Calculated properties

Task: estimate the PBEsol result for Cd substituting for Ag in Sr2Ir3AgSn4 in P-4m2 (1 in 4).
Answer: density of states within about 0.4 eV of the Fermi level 0.603 states/eV per atom

Task: estimate the PBEsol result for hexagonal intermetallic PtAg5 in P-6m2, no. 187 (remark: doubtful).
Answer: density of states within about 0.4 eV of the Fermi level 0.355 states/eV per atom

Q: What does HSE12s give for a Ti substitutional on W in tetragonal intermetallic WPd3Cu2 in P4/mmm, no. 123 (1 in 4)?
A: The density of states within about 0.4 eV of the Fermi level is 0.427 states/eV per atom.

Q: What does r2SCAN give for a Be substitutional on Al (site 1 of 2) in D022 TaAl3 (3.7% Be)?
A: The density of states within about 0.4 eV of the Fermi level is 0.187 states/eV per atom.

Q: What does SCAN give for orthorhombic intermetallic Hf2RePt in Cmmm, no. 65?
A: The density of states within about 0.4 eV of the Fermi level is 0.458 states/eV per atom.

Task: estimate the r2SCAN result for monoclinic intermetallic Pd8Au3 in C2/m, no. 12.
Answer: density of states within about 0.4 eV of the Fermi level 1.371 states/eV per atom

Task: estimate the r²SCAN+D3(BJ)+SOC result for a neutral missing La atom in cubic strontium lanthanum gold germanide SrLaAuGe in F-43m, no. 216 (32-atom cell).
Answer: density of states within about 0.4 eV of the Fermi level 0.436 states/eV per atom

Task: estimate the SCAN+rVV10 result for a Bi substitutional on Ge in tetragonal platinum germanide Pt2Ge in I4/mmm, no. 139 (1 in 8).
Answer: density of states within about 0.4 eV of the Fermi level 0.274 states/eV per atom

Task: estimate the r²SCAN+rVV10 result for tetragonal intermetallic Sr2AuAl7 in P4mm, no. 99.
Answer: density of states within about 0.4 eV of the Fermi level 0.279 states/eV per atom

Q: What does HSE06 give for C substituting for B in YMn2B2 in I4/mmm (1 in 10) (remark: doubtful: the cell isn't fully relaxed)?
A: The density of states within about 0.4 eV of the Fermi level is 0.319 states/eV per atom, the spin polarisation near the Fermi level is 13.61 %, the net spin moment of the cell is 36.84 μB and the largest spin moment on one atom is 3.998 μB.

Task: estimate the LDA result for a Sn substitutional on Sb in cubic titanium antimonide Ti3Sb in Pm-3n, no. 223 (1 in 8).
Answer: density of states within about 0.4 eV of the Fermi level 1.524 states/eV per atom

Task: estimate the HSE06 result for a neutral S interstitial in Sc2ZrS3 in P63/mmc (36-atom cell).
Answer: density of states within about 0.4 eV of the Fermi level 0.374 states/eV per atom